Computed values

With a mean-field microkinetic model on r2SCAN+rVV10//rev-vdW-DF2 (worse than guessing on published processes), we obtain for the thermal ALD process for NiSi with Ni(CH2CHCH2)2 as the first precursor and Si3H8 as the second reactant on Ni- and Si-co-terminated NiSi(111) (doses: 10 Pa for 2 s then 100 Pa for 10 s, with 5 s purges) (remark: this model missed its lab check; growth from the precursor alone may be false; the model has no sink for the precursor's carbon, so any that stays limits growth; unlimited, CVD-like growth from an endless supply of gas, off the film's composition, with solid C favoured; the amount may depend on the film's assumed reach) a net growth per cycle of nickel at a deposition temperature of 400 °C of 47 atoms/nm² and a net growth per cycle of silicon at a deposition temperature of 400 °C of 94 atoms/nm².
With a mean-field microkinetic model on RPBE//rev-vdW-DF2 (worse than guessing on published processes), we obtain for the thermal ALD cycle Ni(PF3)4 → purge → SiH3CH3 → purge for NiSi2 on the Si-terminated (111) surface of NiSi2 (doses: 10 Pa for 2 s then 100 Pa for 10 s, with 5 s purges) (remark: this model missed its lab check; saturation is unsure, as dense layers rebuild the surface; no growth of NiSi2; that may be false, as this functional puts deposition too far uphill) a net growth per cycle of nickel at a deposition temperature of 100 °C of 0.00 atoms/nm², a net growth per cycle of silicon at a deposition temperature of 100 °C of 0.00 atoms/nm², a net growth per cycle of nickel at a deposition temperature of 200 °C of 0.00 atoms/nm², a net growth per cycle of silicon at a deposition temperature of 200 °C of 0.00 atoms/nm², a net growth per cycle of nickel at a deposition temperature of 300 °C of 0.00 atoms/nm² and a net growth per cycle of silicon at a deposition temperature of 300 °C of 0.00 atoms/nm².
With a mean-field microkinetic model on r2SCAN+rVV10//rev-vdW-DF2 (worse than guessing on published processes), we obtain for thermal ALD of Ni2Si on Ni-terminated δ-Ni2Si(100) (axes b < a < c) from Ni(Me-amd)2, then Si2Cl6, then H2 (doses: 10 Pa for 2 s then 100 Pa for 10 s then 100 Pa for 10 s, with 5 s purges, Me-amd: N,N'-dimethylacetamidinate) (remark: this model missed its lab check; growth from the precursor alone may be false; the precursor already loosens a ligand as it lands; the model has no sink for the precursor's carbon, so any that stays limits growth; unlimited, CVD-like growth from an endless supply of gas, off the film's composition, with solid C favoured) a net growth per cycle of nickel at a deposition temperature of 100 °C of 38 atoms/nm², a net growth per cycle of silicon at a deposition temperature of 100 °C of 0.024 atoms/nm², a net growth per cycle of nickel at a deposition temperature of 200 °C of 15000 atoms/nm², a net growth per cycle of silicon at a deposition temperature of 200 °C of 0.64 atoms/nm², a net growth per cycle of nickel at a deposition temperature of 300 °C of 130000 atoms/nm² and a net growth per cycle of silicon at a deposition temperature of 300 °C of 1.5 atoms/nm².